DFT results

Calculations on C on Si's site with added H near the interface of nitrided SiO2 on 4H-SiC(11-20) (6.8 Å from interface 1, 4H-SiC side) with TASK (remark: one site in one model; the passivant doesn't stay bonded at the defect; the same calculation in HSE06 missed its lab check) yield a defect level (+1/0) above EV of 4H-SiC of 1.25 eV and a defect level (0/-1) above EV of 4H-SiC of 2.37 eV.